Simulation summary

When an O atom (bonded to 2 Ga and 2 Zn; 3.14 Å from the defect) at an O vacancy (charge 0; the missing O was bonded to 1 In and 3 Ga; nearest metals Ga at 1.8 Å, Ga at 2.3 Å, Ga at 2.3 Å, In at 2.4 Å and Ga at 3.6 Å) in InGaZnO₄ in the amorphous phase is calculated with r2SCAN meta-GGA (remark: not checked against measurements; a learned potential made the glass; it may ionize in a larger cell; with the core hole its sign may differ), the initial-state O 1s binding energy relative to the average for oxygen in the defect-free film is 0.28 eV and the initial-state O 1s core-level binding energy shift relative to the same atom in the defect-free structure is 0.03 eV.